Computed values

amorphous La41Ti32Hf27 oxide by r2SCAN+rVV10 (remark: a learned potential made the glass) => harmonic vibrational heat capacity per unit mass at 100 K 0.161 kJ/(kg K), harmonic vibrational heat capacity per unit mass at 150 K 0.236 kJ/(kg K), harmonic vibrational heat capacity per unit mass at 200 K 0.293 kJ/(kg K), harmonic vibrational heat capacity per unit mass at 250 K 0.334 kJ/(kg K), harmonic vibrational heat capacity per unit mass at room temperature 0.364 kJ/(kg K), harmonic vibrational heat capacity per unit mass at 400 K 0.401 kJ/(kg K)
amorphous In90Mg10 oxide by r2SCAN+rVV10 (remark: a learned potential made the glass; this method failed its lab check; its conductivities tend to be low) => Allen–Feldman thermal conductivity κAF at T = 600 K 0.875 W/m-K
amorphous Hf57W38La5 oxide by r2SCAN+rVV10 (remark: a learned potential made the glass) => mass density 7.524 g/cm3, Young's modulus E 81.645 GPa, mean cationic coordination number ⟨CN⟩ 5.849, bond length averaged over all bonds 2.038 Å, formation energy per atom (E_form) -3.055 eV per atom
a-Sb34In11Te55 by r2SCAN+rVV10 (remark: a learned potential made the glass; this method failed its lab check; its conductivities tend to be low) => Allen–Feldman thermal conductivity κAF at T = 600 K 0.160 W/m-K